{"formula": "imiterite (Ag2HgS2)", "sg": "P21/c", "xc": "r2SCAN meta-GGA", "bulk modulus K [GPa]": 60}
{"formula": "cubic erbium manganese hydride (ErMn2H6)", "sg": "F-43m, no. 216", "xc": "r2SCAN meta-GGA", "atomic volume [Å^3/atom]": 7.9}
{"formula": "ZnRuS4", "sg": "P21/c", "xc": "HSE06 hybrid DFT", "ΔHf [eV atom⁻¹]": -0.60}
{"formula": "Hf3RuOs2", "sg": "P-3m1", "xc": "GGA-PBEsol", "300 K nanowire resistivity for a square cross section 8 nm on a side [μΩ-cm]": 30.6}
{"formula": "monoclinic iron cobalt silicide (FeCo6Si3)", "sg": "P21/m, no. 11", "xc": "r2SCAN meta-GGA", "maximum local moment m_max [μB]": 3.14, "magnetisation μ0M [T]": 1.10, "absolute spin polarisation at the Fermi level [%]": 49, "energy gain of the FM state over the most stable alternative spin configuration [meV per magnetic atom]": 38}
{"formula": "D019 Fe3Sn", "xc": "r2SCAN meta-GGA", "shear modulus of elasticity [GPa]": 51, "modulus of elasticity [GPa]": 134}
{"formula": "RbPrCdS3", "sg": "P63mc", "xc": "r2SCAN meta-GGA", "density ρ [g cm⁻³]": 4.22, "E_compound − E_competing phases [meV per atom]": 25}
{"formula": "gamma-MgAgSb", "xc": "r2SCAN, with independent particles", "film extinction coefficient at 365 nm": 3.93, "index of refraction of the film at 365 nm": 3.03}
{"formula": "tetragonal CaMgFe3Si3N8", "sg": "P-4, no. 81", "xc": "r2SCAN meta-GGA", "remark": "the magnetic order is undecided", "net magnetic moment μ [Bohr magnetons per atom]": 0.00}
{"formula": "hexagonal Be2B3N7", "sg": "P-62m, no. 189", "xc": "HSE06 hybrid DFT", "theoretical band gap [eV]": 2.23}
{"formula": "monoclinic BaMgCdBiSb", "sg": "P2/m, no. 10", "xc": "HSE06 hybrid DFT", "theoretical minimum direct energy gap [eV]": 0.93}
{"formula": "Cu5S2Cl3", "sg": "P3m1", "xc": "r2SCAN meta-GGA", "atomic volume [Å^3/atom]": 18.7}
{"formula": "triclinic PbC2NH8I2Br", "sg": "P1, no. 1", "xc": "HSE06 hybrid DFT", "theoretical minimum direct energy gap [eV]": 2.35}
{"formula": "Zr5Pb3", "sg": "P63/mcm", "xc": "r2SCAN meta-GGA", "density ρ [g cm⁻³]": 9.47, "E_coh [eV atom⁻¹]": 4.99, "DOS at EF [per eV per atom]": 0.55}
{"formula": "tetragonal PON", "sg": "I41/a, no. 88", "xc": "r2SCAN meta-GGA", "shear modulus of elasticity [GPa]": 32, "modulus of elasticity [GPa]": 59}
{"formula": "Ca2Mg(CO3)3", "sg": "P31c", "xc": "Boltzmann equation in r2SCAN", "off-diagonal fraction κOD/κL at 300 K (BTE, r2SCAN) [%]": 32.00, "anisotropy factor κ_lat(max)/κ_lat(min) at T = 300 K from the BTE with the r2SCAN meta-GGA": 1.05, "lowest principal lattice thermal conductivity at 300 K from the phonon Boltzmann equation with r2SCAN force constants [W m⁻¹ K⁻¹]": 2.10, "r2SCAN BTE mode-averaged phonon linewidth normalized by frequency at 300 K [%]": 3.90, "isotropic average of the lattice thermal conductivity at 300 K at the r2SCAN level [W m⁻¹ K⁻¹]": 2.13}
{"formula": "monoclinic barium bismuth oxide (BaBi2O4)", "sg": "C2/m, no. 12", "xc": "r2SCAN+rVV10", "net magnetic moment μ [Bohr magnetons per atom]": 0.00}
{"formula": "cubic titanium nitride (Ti4N3)", "sg": "Pm-3m, no. 221", "xc": "r2SCAN meta-GGA", "ΔHf [eV atom⁻¹]": -1.66}
{"formula": "monoclinic Lu2O2(O2)", "sg": "C2/m, no. 12", "case": "temperature: 300, mass of: Lu, mass: 88.9", "xc": "Boltzmann equation in the hybrid HSE06, with Lu's mass set to 88.9", "direction-averaged lattice thermal conductivity κ_lat at 300 K from the HSE06 phonon BTE with one element's atomic mass altered [W m⁻¹ K⁻¹]": 20.64, "maximum directional κ_lat at T = 300 K from the phonon BTE with HSE06 force constants and an artificial mass for one element [W m⁻¹ K⁻¹]": 22.54, "lattice thermal conductivity along the least conductive direction at 300 K (BTE, HSE06, atomic mass of one element changed) [W m⁻¹ K⁻¹]": 17.95, "ratio of maximum to minimum directional lattice thermal conductivity at 300 K from the Boltzmann transport equation with HSE06 and a modified atomic mass for one element": 1.26, "average isotopically pure lattice thermal conductivity at 300 K (BTE, HSE06, atomic mass of one element changed) [W m⁻¹ K⁻¹]": 20.65, "average phonon linewidth-to-frequency ratio at 300 K from the HSE06 Boltzmann transport equation with the mass of one element altered [%]": 1.05}
{"formula": "orthorhombic BO", "sg": "Immm, no. 71", "xc": "r2SCAN meta-GGA", "ΔHf [eV atom⁻¹]": -1.91}
{"formula": "orthorhombic strontium tin nitride (SrSnN2)", "sg": "P212121, no. 19", "xc": "r2SCAN meta-GGA", "ΔHf [eV atom⁻¹]": -0.49}
{"formula": "rhombohedral Cu3Zn2AsO6", "sg": "R-3c, no. 167", "xc": "r2SCAN meta-GGA", "shear modulus of elasticity [GPa]": 55, "modulus of elasticity [GPa]": 147}
{"formula": "tetragonal RbKNaAlH2F4", "sg": "P42/mmc, no. 131", "xc": "r2SCAN+rVV10", "ΔHf [eV atom⁻¹]": -2.44}
{"formula": "orthorhombic tin selenide (Sn2Se3)", "sg": "Pnma, no. 62", "case": "(102) face", "xc": "r2SCAN+rVV10", "specific surface energy [J/m^2]": 0.29}